{"compound": "orthorhombic ScHfIr8", "space_group": "No. 38", "method": "r²SCAN", "average volume per atom [A^3/atom]": 15.0}
{"compound": "cubic CsRbS", "space_group": "No. 216", "method": "r²SCAN", "formation energy per atom [eV atom⁻¹]": -1.20}
{"compound": "tetragonal Ba3Co2Si2F4", "space_group": "No. 139", "system": "spin polarization neglected", "method": "r²SCAN", "calculated density [g/cm³]": 5.19, "E_coh per atom [eV atom⁻¹]": 4.98, "total density of states (TDOS) at E_F [per eV per atom]": 0.519}
{"compound": "orthorhombic U2WOs2", "space_group": "No. 63", "system": "spin polarization neglected", "method": "r²SCAN", "rigidity modulus [GPa]": 95, "Young's modulus [GPa]": 250}